Formula; Symmetry; Functional; Result
Ba1 N2 Th1; P6_3/mmc; r2SCAN shifted to the HSE06 gap; "no(589 nm) 2.89; refractive index nc at 589 nm 3.24"
RbAgC2; P4/mmm; r2SCAN shifted to the HSE06 gap; "no(589 nm) 1.71; refractive index nc at 589 nm 2.19"
Ca2 Na1 O1 Sb1; P4/mmm; r2SCAN shifted to the HSE06 gap; "no(589 nm) 2.83; refractive index nc at 589 nm 3.00"
K3 Mn1 Te6 Zr2; C2/m; r2SCAN+rVV10 shifted to the HSE06 gap; "refractive index for 589 nm light polarised parallel to the b-axis 2.27; n(589 nm) at 30° from c 2.90; n(589 nm) at 12° from the a axis 3.38"